Simulation summary

Q: What does RPA@r2SCAN give for NiCo3Al4 (P4/mmm)?
A: The heat of formation is -0.52 eV atom⁻¹.

Q: What does DFT (r2SCAN) give for CdPbTe2 (P4/mmm)?
A: The heat of formation is -0.42 eV atom⁻¹.

Q: What does SCAN give for BaCaMg4As4 (Cmmm)?
A: The heat of formation is -0.96 eV atom⁻¹.

Task: estimate the hybrid DFT (HSE06) result for Ba2Au5Sb2As (P-4m2) (remark: doubtful: it includes the strain energy of another functional's geometry).
Answer: heat of formation -0.51 eV atom⁻¹